DFT results

* amorphous InGaZnO4 (cooled at 3 K/ps), Zn atom (bonded to 5 O; 3.82 Å from the defect) at an O vacancy (charge +2; the missing O was bonded to 2 In, 1 Ga and 1 Zn; nearest metals In at 2.4 Å, In at 2.5 Å, Zn at 2.5 Å, Ga at 2.9 Å and Ga at 3.4 Å): r2SCAN (remark: such values missed their lab check; a learned potential made the glass) electric quadrupole interaction constant C_Q(⁶⁷Zn) 22.8 MHz, electric-field-gradient (EFG) asymmetry η 0.66
* an isolated pair of neutral Na and Hf atoms, lowest electronic state found: scalar-relativistic r²SCAN energy difference ΔE between the second-lowest and lowest electronic configurations found at a separation of 0.7 Å 0.84 eV, energy difference ΔE between the second-lowest and lowest electronic configurations found at a separation of 0.8 Å 0.89 eV, energy difference ΔE between the second-lowest and lowest electronic configurations found at a separation of 0.9 Å 0.77 eV, energy difference ΔE between the second-lowest and lowest electronic configurations found at a separation of 1 Å 0.46 eV, energy difference ΔE between the second-lowest and lowest electronic configurations found at a separation of 1.1 Å 0.13 eV, energy difference ΔE between the second-lowest and lowest electronic configurations found at a separation of 1.2 Å 0.18 eV
* CH3C(CH)N adsorbed on Mo(321): RPBE//rev-vdW-DF2 (remark: the same calculation in rev-vdW-DF2 missed its lab check) E_f [CH4(g)/NH3(g)/H2(g) reference] 2.47 eV
* splitting of the silicon–hydrogen bond of Si(SiH3)3–H (a cluster mimicking silicon) by HF dissolved in water, 3 further explicit waters, etchant at 1 mol/L, direct path with no adduct: LC-ωPBE-D3(BJ)/SMD//B3LYP-D4 (remark: this method missed its lab check) Gibbs free energy of the reactant complex relative to the separated reactants at 25 °C 31.3 kJ/mol, ΔG(separated reactants → TS) at 25 °C for Si–H rupture accompanied by Si–F formation and 4 H transfers 109.7 kJ/mol, ΔG(separated reactants → product complex) at 25 °C -15.2 kJ/mol
* an O vacancy near the interface of amorphous SiO2 on amorphous InGaZnO4, 1.2 Å into the amorphous InGaZnO4 from interface 2, total charge +2, reaction: H in the O vacancy + H on a nearby anion → the vacancy + H2: HISS + transition-state theory with a kT/h prefactor (remark: one path at one site in one model; the bonds that change differ from those named; an end point may not be fully relaxed; may include a change elsewhere in the stack; more than one step, with one saddle converged; the reactants have a lower arrangement; not checked against measurements) lg(kf/s⁻¹), ZPE-corrected, at 125 °C 2.3, lg(kf/s⁻¹), ZPE-corrected, at 400 °C 6.9
* gas-phase reaction NbMe5 → NbMe4 + Me: a collision-limit estimate on CCSD(T)//PBE0-D3(BJ) (remark: not checked against measurements) maximum possible log10 k∞ at 200 °C, k∞ in s⁻¹ -3.0, maximum possible log10 k∞ at 300 °C, k∞ in s⁻¹ 0.8, maximum possible log10 k∞ at 400 °C, k∞ in s⁻¹ 3.5
* H interstitial near the amorphous Hf0.5Zr0.5O2/amorphous SiO2 interface, 4.5 Å into the amorphous Hf0.5Zr0.5O2 from interface 1, bonded to 1 O at charge +2, bonded to 1 Hf + 1 Zr at charge -2: HSE06 (remark: one site in one model; the H stays a proton, with its electrons on the stack's own atoms) total spin magnetisation in charge state 0 1 μB, shortest bond length of the H atom, to O, charge state 0 0.962 Å, IAO charge of the H atom, charge state 0 0.40 e, largest Hirshfeld atomic magnetic moment, on Zr, in charge state 0 0.41 μB
* β-phase Si3N4(0001) with surface group densities of 6.0 nm⁻² (NH2) and 6.0 nm⁻² (NH), reaction N-H* + N-SiHCl2* → (N)2SiHCl* + HCl (later ligand exchange; following N-H* + SiHCl3 → N-SiHCl2* + HCl; the grafted Si is bonded to one NH of the surface), 1.50 nm² cell: r²SCAN+rVV10 zero-point energy correction to the reaction energy to the separated products -0.15 eV
* hydroxylated α-cristobalite SiO2(101) with 4.9 single silanols per nm², reaction O-SiH2(NHtBu)* + H → O-SiH2* + tBuNH2 (ligand's removal by a hydrogen atom; following O-H* + SiH2(NHtBu)2 → O-SiH2(NHtBu)* + tBuNH2; the grafted Si is bonded to one O of the surface), 1.63 nm² cell: HSE06-D3(BJ)//r²SCAN+rVV10 with a ωB97M-V cluster correction (remark: not checked against measurements; the saddle covers only part of the step) effective energy barrier including the desorption step (largest climb from any state to any later state) 0.66 eV
* zinc blende InP, Te substituting for P, charge +1, no free-carrier scattering, 1e20 defects/cm³: r²SCAN + T-matrix and Boltzmann transport (remark: this method missed its lab check on dopants that give free carriers; the defect's scattering is probably a little low) lattice thermal conductivity at room temperature with defect scattering from force-constant changes only 35.7 W/(m·K)
* dissociative attachment of a free electron to an isolated TeO molecule producing Te and O⁻: r²SCAN-D4//ωB97X-D3(BJ) (remark: not checked against measurements) thermochemical threshold Eth(0 K) 2.48 eV
* hexagonal Re7B3 in P6_3mc, r2SCAN structure: r2SCAN ballistic-limit conductance per cross-sectional area, current crossing the (0001) plane 0.504 ×10¹⁵ S/m², ballistic-limit conductance per cross-sectional area, current crossing the (10-10) plane 0.450 ×10¹⁵ S/m², ballistic-limit conductance per cross-sectional area, current crossing the (11-20) plane 0.448 ×10¹⁵ S/m², ballistic-limit conductance per cross-sectional area, current crossing the (10-11) plane 0.492 ×10¹⁵ S/m²
* Hf-substituted wurtzite AlN (cation-site fraction 6.25%) with compensating cation vacancies (cation-site fraction 2.08%), (0001) film at 0% biaxial strain, one quasi-random Al44Hf3N48 cell, single domain: r²SCAN+rVV10 (remark: this method missed its lab check) piezoelectric charge constant d33,f of a clamped film, perpendicular to the film plane 5.22 pm/V
* gaseous InH3(py), py: pyridine: PBE0-D3(BJ) electric dipole moment 6.32 D, E(HOMO) -7.07 eV, calculated H-L gap 5.20 eV, ZPVE 285.3 kJ/mol, S° at T = 298 K 370 J/(mol K), strongest IR band position (harmonic) 1755 cm^-1
* gas-phase dissociation Si(nBu)Cl2⁺ → SiCl2 + nBu⁺ (rearranged): ωB97M-V//ωB97X-D3(BJ) (remark: not checked against measurements) fragmentation energy at 0 K 2.11 eV
* aqueous cleavage of the Si-O bond of Si-OH at a corner of the cage Si4O6, whose other corners bear H (a cluster model of SiO2) by H3PO4, 3 further explicit waters, etchant at 1 mol/L, associative path: ωB97M-V/SMD//B3LYP-D4 (remark: this method missed its lab check; in ωB97M-V/SMD it lies below a neighboring minimum, so is no barrier from that side) G(TS1) − G(separated reactants) for Si–O formation at 25 °C 34.2 kJ/mol
* diamond-cubic Ge in Fd-3m, interstitial Ge, at the measured lattice, charge +1, spin 1/2, about Cs symmetry, nucleus: Ge with 4 Ge at 2.41 to 2.45 Å, 2.41 Å from the atom with the most spin: DD-PBE0 on HSE06 geometries (remark: this charge is never the stable one; the isotropic part lacks core polarization) a_iso(⁷³Ge) -15.8 MHz, uniaxial part (A∥ − A_iso)/2 of the Ge-73 hyperfine tensor -2.64 MHz
* interstitially incorporated Sb in amorphous Al2O3, mean over cells' lowest sites: PBEsol on r²SCAN geometries (remark: not checked against measurements; a learned potential made the glass) transition level ε(3+/+) measured from the VBM 1.52 eV, transition level ε(+/−) measured from the VBM 2.54 eV
* baddeleyite (ZrO2), Ge substituting for Zr, net spin 1 μB at charge +1 and 0 μB at charge 0: r2SCAN (remark: such barriers missed their lab check, and real ones can be far lower) classical e⁻ capture barrier (CCD curve crossing, q_initial = +1) 2.02 eV
* F_i in a-In-Zn-O (In:Zn = 1:5), at a site where it rests at charge -1 as a fluoride ion, with F bonded to Zn at 1.99 Å, Zn at 2.15 Å, Zn at 2.15 Å, Fermi level at the conduction band minimum, against ½F2: HISS (remark: a learned potential made the glass; not checked against measurements; one site in one model) formation energy in charge state -1 -3.52 eV
* In-Ga-Zn oxide (amorphous, 2:1:2 metal atomic ratio), O atom (bonded to 2 In, 1 Ga and 1 Zn; to 1 In, 1 Ga and 1 Zn without the defect; 3.16 Å from the defect) at interstitial H (charge -1; as a hydroxyl; nearest metals Zn at 2.5 Å, In at 2.7 Å, Ga at 2.7 Å, Ga at 2.9 Å and Ga at 3.0 Å): LAK on r²SCAN geometries (remark: such values missed their lab check; a learned potential made the glass; it may ionize in a larger cell; metals trap two of the electrons, and in HSE06 such forms are almost never as stable as charge +1; includes a lasting rearrangement of the glass) ¹⁷O QCC (C_Q) -2.72 MHz
* gaseous InI⁺, doublet, cation of: indium monoiodide: ωB97X-D3(BJ) (remark: the ion may have a lower form) zero-point energy correction 0.012 eV, harmonic vibrational frequency 187 cm^-1
* the gas-phase dissociation WSCl⁺ → WS + Cl⁺: ωB97M-V//ωB97X-D3(BJ) (remark: not checked against measurements; a ground state's spin is unsure) fragmentation energy at 0 K 9.33 eV
* reaction of Si(NH2)3-NHSiH3 (Si3N4 cluster model) with two HF in water to break the Si–N bond, 3 further explicit waters, etchant at 1 mol/L, its parts already together, associative path: ωB97M-V/SMD//B3LYP-D4 (remark: this method missed its lab check; probably overstates the barrier, as another protonated group would leave first; ωB97M-V's Si-N barriers are far below those from measured etch rates) electronic part (gas phase) of the Gibbs activation barrier at 25 °C 33.1 kJ/mol, contribution of implicit solvation to the free energy of activation at 25 °C 18.2 kJ/mol, ΔZPE term of the free-energy barrier ΔG‡ at 25 °C -8.5 kJ/mol, thermal enthalpy contribution to the Gibbs free energy of activation at 25 °C -3.7 kJ/mol, entropic contribution (−TΔS‡) to the Gibbs free energy of activation at 25 °C 7.6 kJ/mol